When ZrO2:La (Pca2₁, 6.25% cation-site substitution, 1.56% of O sites vacant for charge balance) ((111) film, ε_xx = ε_yy = +1%, single SQS cell (Zr30La2O63)) is calculated with r2SCAN+rVV10 (remark: not checked against measurements), the cell parameter a is 5.320 Å, the b-axis lattice constant is 5.107 Å and the lattice constant c is 5.147 Å.